Calculated properties

Calculations on tetragonal TaHfWMo in P4mm, No. 99 with SCAN+rVV10 yield an atomic volume of 17.0 Å³ per atom.
With r2SCAN, we obtain for trigonal Fr<sub>3</sub>HF<sub>2</sub> in P-3m1, No. 164 an atomic volume of 30.7 Å³ per atom.
With r²SCAN+rVV10, we obtain for triclinic SrB<sub>2</sub>ZrS<sub>3</sub>O<sub>3</sub> in P1, No. 1 an atomic volume of 16.4 Å³ per atom.
With r²SCAN+rVV10, we obtain for monoclinic YRhNi<sub>2</sub> in C2/m, No. 12 an atomic volume of 14.7 Å³ per atom.
Calculations on tetragonal HfPdCu in I4mm, No. 107 with optPBE-vdW yield an atomic volume of 16.4 Å³ per atom.
Calculations on rhombohedral In<sub>4</sub>BP<sub>2</sub>Sb<sub>3</sub> in R3m, No. 160 with PBEsol yield an atomic volume of 27.4 Å³ per atom.
Calculations on tetragonal ZnRh<sub>2</sub>NiC in P4/mmm, No. 123 with r2SCAN yield an atomic volume of 12.0 Å³ per atom.
Calculations on PbSnSSe in R3m (at 1.5 GPa) with r²SCAN+SOC yield an atomic volume of 26.1 Å³ per atom.